PtSi (space group Pnma), fluorine displaced off-center from the silicon lattice site; PBEsol (remark: not checked against measurements; the crystal distorts easily, so it may depend on the cell; may depend on the cell's size); formation energy relative to that of F's most stable site (extreme Pt-rich limit, where a native defect costs no energy): 0.00 eV; formation energy relative to that of F's most stable site (extreme Si-rich limit, where a native defect costs no energy): 1.64 eV; formation energy relative to that of F's most stable site (chemical potentials midway between their two extremes): 0.67 eV
Al3Ti (space group I4/mmm), interstitial F, D022 structure; PBEsol (remark: not checked against measurements); formation energy relative to that of F's most stable site (extreme Al-rich limit, where a native defect costs no energy): 1.08 eV; formation energy relative to that of F's most stable site (extreme Ti-rich limit, where a native defect costs no energy): 0.00 eV; formation energy relative to that of F's most stable site (chemical potentials midway between their two extremes): 0.15 eV
CuAl2 (space group I4/mcm), fluorine displaced off-center from the copper lattice site; r2SCAN (remark: not checked against measurements); formation energy relative to that of F's most stable site (extreme Cu-rich limit, where a native defect costs no energy): 1.60 eV; formation energy relative to that of F's most stable site (extreme Al-rich limit, where a native defect costs no energy): 0.71 eV; formation energy relative to that of F's most stable site (chemical potentials midway between their two extremes): 1.15 eV
WSi2 (space group I4/mmm), fluorine displaced off-center from the tungsten lattice site; PBEsol (remark: not checked against measurements); formation energy relative to that of F's most stable site (extreme W-rich limit, where a native defect costs no energy): 4.68 eV; formation energy relative to that of F's most stable site (extreme Si-rich limit, where a native defect costs no energy): 0.00 eV; formation energy relative to that of F's most stable site (chemical potentials midway between their two extremes): 0.73 eV